LAK on r2SCAN geometries run on F-43m phase of ZnTe with Na-for-Zn substitution at 6.25% of the Zn positions (doping level 1.1×10²¹ cm⁻³), periodic impurity array (q = 0), undoped r2SCAN+rVV10 latt. params., w/o SOC (remark: not checked against measurements) finished: Fermi level position below the valence band maximum of the undoped host at the same hole concentration with a jellium background = 0.251 eV
HSE06 on r2SCAN geometries run on SiGe (F-43m) with Be on 6.25% of the Si sites (1.5×10²¹ cm⁻³), ordered alloy, periodic array of neutral dopants, at the undoped r2SCAN lattice, no spin-orbit coupling (remark: not checked against measurements) finished: Fermi level position below the VBM in a rigid-band model of the undoped host with the same number of holes = 0.672 eV, g(EF) of the undoped host in the rigid-band model at equal hole concentration = 7.6e+21 per eV per cm³
HSE06 on r2SCAN geometries run on F-43m phase of SiGe with Zn-for-Ge substitution at 6.25% of the Ge positions (doping level 1.5×10²¹ cm⁻³), ordered alloy, neutral dopants in a periodic supercell, undoped r2SCAN lattice parameters, without SOC (remark: not checked against measurements) finished: Fermi level position below the valence band maximum of the undoped host at the same hole concentration with a jellium background = 0.686 eV
r2SCAN meta-GGA run on Cu-doped ZnTe (F-43m, 5.6×10²⁰ cm⁻³, 3.12% of Zn sites substituted), periodic impurity array (q = 0), undoped r2SCAN+rVV10 latt. params., w/o SOC (remark: not checked against measurements) finished: EV − EF = 0.134 eV, Fermi level position below the conduction band minimum = 1.894 eV
TASK on r2SCAN geometries run on C-doped AlSb (F-43m, 2.7×10²⁰ cm⁻³, 1.56% of Sb sites substituted), periodic impurity array (q = 0), undoped r2SCAN+rVV10 latt. params., w/o SOC (remark: not checked against measurements) finished: Fermi level position below the valence band maximum of the undoped host at the same hole concentration with a jellium background = 0.115 eV
HSE06 on r2SCAN geometries run on F-43m phase of InAs with Ca-for-In substitution at 6.25% of the In positions (doping level 1.1×10²¹ cm⁻³), periodic impurity array (q = 0), undoped r2SCAN+rVV10 latt. params., w/o SOC (remark: not checked against measurements) finished: Fermi level position below the VBM in a rigid-band model of the undoped host with the same number of holes = 0.295 eV, g(EF) of the undoped host in the rigid-band model at equal hole concentration = 6e+21 per eV per cm³
LAK on r2SCAN+rVV10 geometries run on γ-polytype InSe (R3m) where P occupies 6.25% of the Se sites, dopant density 1.1 × 10²¹ cm⁻³, bulk layered crystal, periodic neutral dopants, site beside 3 In (lower half of its layer, along z), undoped r2SCAN+rVV10 lattice, site symmetry 3m, no SOC (remark: not checked against measurements; another form is close in energy, and other methods may prefer it) finished: EV − EF = 0.332 eV, Fermi level position below the conduction band minimum = 1.348 eV
TASK on r2SCAN geometries run on Be-doped GaSb (F-43m, 5.5×10²⁰ cm⁻³, 3.12% of Ga sites substituted), periodic impurity array (q = 0), undoped r2SCAN+rVV10 latt. params., w/o SOC (remark: not checked against measurements) finished: Fermi level position below the VBM in a rigid-band model of the undoped host with the same number of holes = 0.272 eV, g(EF) of the undoped host in the rigid-band model at equal hole concentration = 3.2e+21 per eV per cm³
LAK on r2SCAN geometries run on Na-doped ZnTe (F-43m, 5.6×10²⁰ cm⁻³, 3.12% of Zn sites substituted), periodic impurity array (q = 0), undoped r2SCAN+rVV10 latt. params., w/o SOC (remark: not checked against measurements) finished: EV − EF = 0.145 eV, Fermi level position below the conduction band minimum = 2.260 eV
LAK on r2SCAN geometries run on AlSb (F-43m) with Zn on 1.56% of the Al sites (2.7×10²⁰ cm⁻³), periodic array of neutral dopants, at the undoped r2SCAN+rVV10 lattice, no spin-orbit coupling (remark: not checked against measurements) finished: Fermi level position below the VBM in a rigid-band model of the undoped host with the same number of holes = 0.115 eV, g(EF) of the undoped host in the rigid-band model at equal hole concentration = 3.6e+21 per eV per cm³
r2SCAN meta-GGA run on Zn-doped InSb (F-43m, 9.0×10²⁰ cm⁻³, 6.25% of In sites substituted), periodic impurity array (q = 0), undoped r2SCAN+rVV10 latt. params., w/o SOC (remark: not checked against measurements) finished: Fermi level position below the valence band maximum of the undoped host at the same hole concentration with a jellium background = 0.305 eV
r2SCAN meta-GGA run on F-43m phase of ZnTe with P-for-Te substitution at 6.25% of the Te positions (doping level 1.1×10²¹ cm⁻³), periodic impurity array (q = 0), undoped r2SCAN+rVV10 latt. params., w/o SOC (remark: not checked against measurements) finished: EV − EF = 0.239 eV, Fermi level position below the conduction band minimum = 2.046 eV
LAK on r2SCAN geometries run on 3C-SiC:Be (F-43m, [Be] = 1.5×10²¹ cm⁻³, 3.12% of Si sites), ordered doping, neutral 3m-symmetry centers, lattice parameters constrained to undoped r2SCAN values, excluding spin-orbit coupling (remark: not checked against measurements; another form is close in energy, and other methods may prefer it; the band is ill-defined at some k-points) finished: EV − EF = 0.080 eV, Fermi level position below the conduction band minimum = 2.247 eV
HSE06 on r2SCAN geometries run on Na-doped ZnSe (F-43m, 6.9×10²⁰ cm⁻³, 3.12% of Zn sites substituted), periodic dopants in the neutral charge state, lattice vectors of the r2SCAN-relaxed undoped host, spin-orbit effects omitted (remark: not checked against measurements) finished: EV − EF = 0.131 eV, Fermi level position below the conduction band minimum = 2.522 eV
HSE06 on r2SCAN geometries run on Be-doped InSb (F-43m, 9.0×10²⁰ cm⁻³, 6.25% of In sites substituted), periodic impurity array (q = 0), undoped r2SCAN+rVV10 latt. params., w/o SOC (remark: not checked against measurements) finished: Fermi level position below the VBM in a rigid-band model of the undoped host with the same number of holes = 0.313 eV, g(EF) of the undoped host in the rigid-band model at equal hole concentration = 4.7e+21 per eV per cm³
r2SCAN meta-GGA run on GaAlAs2 in the P-4m2 structure with 3.12% substitution of Al by Mg (3.4×10²⁰ cm⁻³), ordered alloy, neutral dopants in a periodic supercell, undoped r2SCAN lattice parameters, without SOC (remark: not checked against measurements) finished: Fermi level position below the valence band maximum of the undoped host at the same hole concentration with a jellium background = 0.121 eV
TASK on r2SCAN geometries run on F-43m phase of BAs with C-for-As substitution at 3.12% of the As positions (doping level 1.1×10²¹ cm⁻³), periodic dopants in the neutral charge state, lattice vectors of the r2SCAN-relaxed undoped host, spin-orbit effects omitted (remark: not checked against measurements) finished: Fermi level position below the valence band maximum of the undoped host at the same hole concentration with a jellium background = 0.440 eV
r2SCAN meta-GGA run on Cd-doped GaSb (F-43m, 5.5×10²⁰ cm⁻³, 3.12% of Ga sites substituted), periodic impurity array (q = 0), undoped r2SCAN+rVV10 latt. params., w/o SOC (remark: not checked against measurements) finished: EV − EF = 0.244 eV, Fermi level position below the conduction band minimum = 0.725 eV
HSE06 on r2SCAN geometries run on ZnTe (F-43m) with Li on 6.25% of the Zn sites (1.1×10²¹ cm⁻³), periodic array of neutral dopants, at the undoped r2SCAN+rVV10 lattice, no spin-orbit coupling (remark: not checked against measurements) finished: Fermi level position below the VBM in a rigid-band model of the undoped host with the same number of holes = 0.255 eV, g(EF) of the undoped host in the rigid-band model at equal hole concentration = 6.8e+21 per eV per cm³
HSE06 on r2SCAN geometries run on Ge-doped AlAs (F-43m, 6.8×10²⁰ cm⁻³, 3.12% of As sites substituted), periodic dopants in the neutral charge state, lattice vectors of the r2SCAN-relaxed undoped host, spin-orbit effects omitted (remark: not checked against measurements) finished: Fermi level position below the valence band maximum of the undoped host at the same hole concentration with a jellium background = 0.153 eV
r2SCAN on r2SCAN+rVV10 geometries run on 2H-MoTe2 (space group P63/mmc) with Ta replacing 4.17% of the Mo atoms (5.4×10²⁰ cm⁻³), bulk layered compound, periodic impurities in the neutral charge state, lattice vectors from r2SCAN+rVV10 before doping, SOC off (remark: not checked against measurements) finished: Fermi level position below the VBM in a rigid-band model of the undoped host with the same number of holes = 0.139 eV, g(EF) of the undoped host in the rigid-band model at equal hole concentration = 8.1e+21 per eV per cm³
r2SCAN meta-GGA run on c-BN:C (F-43m) with C_N on 3.12% of N sites, 2.7×10²¹ cm⁻³, ordered doping, neutral -43m-symmetry centers, lattice parameters constrained to undoped r2SCAN values, excluding spin-orbit coupling (remark: not checked against measurements; another form is close in energy, and other methods may prefer it) finished: EV − EF = 0.259 eV, Fermi level position below the conduction band minimum = 5.006 eV
TASK on r2SCAN geometries run on Ca-doped InAs (F-43m, 2.8×10²⁰ cm⁻³, 1.56% of In sites substituted), periodic impurity array (q = 0), undoped r2SCAN+rVV10 latt. params., w/o SOC (remark: not checked against measurements) finished: EV − EF = 0.108 eV, Fermi level position below the conduction band minimum = 0.813 eV
r2SCAN meta-GGA run on thallium-doped Si3Ge (P-4m2) with [Tl_Ge] = 1.5×10²¹ cm⁻³ (12.5% of that sublattice), ordered alloy, neutral dopants in a periodic supercell, undoped r2SCAN lattice parameters, without SOC (remark: not checked against measurements) finished: Fermi level position below the VBM in a rigid-band model of the undoped host with the same number of holes = 0.430 eV, g(EF) of the undoped host in the rigid-band model at equal hole concentration = 5.9e+21 per eV per cm³
TASK on r2SCAN geometries run on Zn-doped SiGe (F-43m, 3.7×10²⁰ cm⁻³, 1.56% of Ge sites substituted), ordered alloy, neutral dopants in a periodic supercell, undoped r2SCAN lattice parameters, without SOC (remark: not checked against measurements) finished: Fermi level position below the VBM in a rigid-band model of the undoped host with the same number of holes = 0.329 eV, g(EF) of the undoped host in the rigid-band model at equal hole concentration = 3.6e+21 per eV per cm³
r2SCAN meta-GGA run on F-43m phase of BAs with Zn-for-B substitution at 3.12% of the B positions (doping level 1.1×10²¹ cm⁻³), periodic dopants in the neutral charge state, lattice vectors of the r2SCAN-relaxed undoped host, spin-orbit effects omitted (remark: not checked against measurements) finished: EV − EF = 0.352 eV, Fermi level position below the conduction band minimum = 1.551 eV
LAK on r2SCAN+rVV10 geometries run on 2H-MoSe2 (space group P63/mmc) with P replacing 1% of the Se atoms (3.2×10²⁰ cm⁻³), bulk layered compound, periodic impurities in the neutral charge state, lattice vectors from r2SCAN+rVV10 before doping, SOC off (remark: not checked against measurements) finished: Fermi level position below the valence band maximum of the undoped host at the same hole concentration with a jellium background = 0.182 eV
LAK on r2SCAN geometries run on Be-doped SiGe (F-43m, 3.7×10²⁰ cm⁻³, 1.56% of Ge sites substituted), ordered alloy, neutral dopants in a periodic supercell, undoped r2SCAN lattice parameters, without SOC (remark: not checked against measurements) finished: Fermi level position below the valence band maximum of the undoped host at the same hole concentration with a jellium background = 0.289 eV
TASK on r2SCAN geometries run on Be-doped BP (F-43m, 6.7×10²⁰ cm⁻³, 1.56% of B sites substituted), periodic dopants in the neutral charge state, lattice vectors of the r2SCAN-relaxed undoped host, spin-orbit effects omitted (remark: not checked against measurements) finished: EV − EF = 0.252 eV, Fermi level position below the conduction band minimum = 1.670 eV
TASK on r2SCAN geometries run on F-43m phase of GaSb with C-for-Sb substitution at 6.25% of the Sb positions (doping level 1.1×10²¹ cm⁻³), periodic impurity array (q = 0), undoped r2SCAN+rVV10 latt. params., w/o SOC (remark: not checked against measurements) finished: EV − EF = 0.350 eV, Fermi level position below the conduction band minimum = 0.746 eV
r2SCAN meta-GGA run on InAlP2 in the P-4m2 structure with 6.25% substitution of Al by Be (6.8×10²⁰ cm⁻³), ordered alloy, neutral dopants in a periodic supercell, undoped r2SCAN lattice parameters, without SOC (remark: not checked against measurements) finished: EV − EF = 0.211 eV, Fermi level position below the conduction band minimum = 2.120 eV
HSE06 on r2SCAN geometries run on CdTe (F-43m) with Sb on 6.25% of the Te sites (9.0×10²⁰ cm⁻³), periodic array of neutral dopants, at the undoped r2SCAN+rVV10 lattice, no spin-orbit coupling (remark: not checked against measurements) finished: EV − EF = 0.159 eV, Fermi level position below the conduction band minimum = 1.560 eV